Calculated properties

| Formula | Symmetry | System | Theory | Result |
|---|---|---|---|---|
| tetragonal Mn2NiIn3 | P4/mmm | - | DFT (LDA) | DOS within ~0.2 eV of EF 0.703 states/eV per atom; spin polarization around the Fermi energy -24.88 %; largest local magnetic moment (spin contribution) 3.230 Bohr magnetons |
| tetragonal GdNiP2 | P4/nmm | - | DFT-r2SCAN | DOS within ~0.2 eV of EF 0.599 states/eV per atom; spin polarization around the Fermi energy -22.32 %; largest local magnetic moment (spin contribution) 6.811 Bohr magnetons |
| MgLa2MoO6 | R-3 | - | DFT-r2SCAN | DOS within ~0.2 eV of EF 0.449 states/eV per atom; spin polarization around the Fermi energy 100 %; largest local magnetic moment (spin contribution) 1.596 Bohr magnetons |
| tetragonal Y2Pd3ZnSi4 | P-4m2 | +2% (001) biaxial strain | PBEsol+SOC | DOS within ~0.2 eV of EF 0.308 states/eV per atom |
| orthorhombic Zr3Rh2PdAlIn2 | Amm2 | +2% (001) biaxial strain | DFT (LDA) | DOS within ~0.2 eV of EF 0.565 states/eV per atom |
| rhombohedral In3AlNAs3 | R3m | - | DFT-PBEsol | DOS within ~0.2 eV of EF 0.109 states/eV per atom |
| tetragonal NbCo3 | I4/mmm | P = 3 GPa | DFT-PBEsol | DOS within ~0.2 eV of EF 1.124 states/eV per atom; average band velocity magnitude at EF 2.412 10⁵ m/s; spin polarization around the Fermi energy -22.27 %; largest local magnetic moment (spin contribution) 0.834 Bohr magnetons; magnetocrystalline anisotropy energy (MAE, easy axis positive) 0.036 meV atom⁻¹; magnetocrystalline anisotropy energy density (positive for an easy axis) 0.498 MJ/m³ |
| tetragonal AgCuSeO4 | I-4 | fixed AgCuSO4 cell | rVV10 | DOS within ~0.2 eV of EF 0.256 states/eV per atom |
| Y5LiIn4 | P4/mmm | at 4 GPa | DFT (LDA) | DOS within ~0.2 eV of EF 0.675 states/eV per atom |
| orthorhombic In2S (indium(I) sulfide) | Fmm2 | - | DFT-r2SCAN | DOS within ~0.2 eV of EF 0.227 states/eV per atom; average band velocity magnitude at EF 6.884 10⁵ m/s |
| rhombohedral Al2B2N3As | R3m | fixed Ga2B2N3As cell | DFT-r2SCAN | DOS within ~0.2 eV of EF 0.056 states/eV per atom |
| orthorhombic Sc4Te3Se | Cmmm | ε = +2.4% along [100], all other strain components zero | DFT-r2SCAN | DOS within ~0.2 eV of EF 0.647 states/eV per atom; elastic strain energy 4.642 meV atom⁻¹; applied uniaxial stress (σ > 0 for tension) 2.554 GPa |